Calculated properties

| formula | space group | functional | result |
|---|---|---|---|
| Sn₄GeSi₃ | R3m, No. 160 | r2SCAN | frequency of the lowest Γ-point optical mode (negative values denote imaginary frequencies) 30.62 1/cm |
| MoRh2Zn | P4/mmm | PBEsol | formation energy per atom -0.33 eV/atom |